When PtPdNa$_{4}$As$_{4}$ (#12) is calculated with GGA-PBE, the mass density is 4.947 g/cm^3, the mean nearest-neighbour (NN) spacing is 2.735 Å, the unit-cell edge length a is 13.61 Å, the cell parameter along the b axis is 5.979 Å, the cell parameter along the c axis is 5.721 Å and the β (conventional cell) is 90.82 deg.